Simulation summary

* InGa2Al2P3Sb2 (space group C2): HSE06 ΔE_mix vs. Imm2 In3Al2P3Sb2 and Imm2 Ga3Al2P3Sb2 3.400 meV/atom